- Ba2Mn2TiSi2O9(PO4) in P-1: r2SCAN+U mean Bader charge (Ba) 1.67 e, mean Bader charge (Mn) 1.70 e, mean Bader charge (Ti) 2.40 e, mean Bader charge (Si) 3.32 e, mean Bader charge (P) 3.86 e, mean Bader charge (O) -1.51 e
- Na4Ho3BiO8 in R-3m: DFT (r2SCAN) mean Bader basin volume (Na) 8.5 Å³, mean Bader basin volume (Ho) 13.2 Å³, mean Bader basin volume (Bi) 17.9 Å³, mean Bader basin volume (O) 16.4 Å³